compound; symmetry; system; theory; remark; result
Na₃ZnF₆; C2/m, no. 12; -; HSE06; -; theoretical energy band gap 0.00 eV
ordered Cd₀.₅Hg₀.₅Se; Cm, no. 8; ε_biax = -0.75% in the (001) plane; GGA-PBEsol; without LO-TO splitting; highest Γ-point phonon frequency 183 cm^-1
TaCr₂Mn; F4̄3m, no. 216; -; HSE06; -; "density of electronic states g(E) within roughly 0.2 eV on either side of the Fermi level 0.297 states/eV per atom; average band velocity magnitude at E_F 3.279 10⁵ m/s; G_Hill 118.0 GPa; Hill-averaged Young's modulus 307.5 GPa; second-order elastic constant C11 512.5 GPa; second-order elastic constant C12 132.9 GPa"
Pt4GaSi; P4/mmm; -; r²SCAN; -; "density of electronic states g(E) within roughly 0.2 eV on either side of the Fermi level 0.147 states/eV per atom; Drude plasma energy ħω_p averaged over directions 6.116 eV; unscreened plasma energy in the basal plane 6.104 eV; Drude plasma energy ħω_p along the c axis 6.139 eV; orientationally averaged ρλ figure of merit 17.58 10⁻¹⁶ Ω m²; product of resistivity and electron mean free path in the ab plane 17.76 10⁻¹⁶ Ω m²"